At the DFT (PBEsol) level, the neutral nickel vacancy in Al4CuNiCo2 (P4/mmm) (32-atom supercell, referenced to the pure elements) shows an E_form of 1.0 eV. At the HSE06 hybrid DFT level, HgCu2SiS2Se2 (110) (Fmm2) (11.1 Å thick layer) shows a VBM depth below vacuum of 6.1 eV.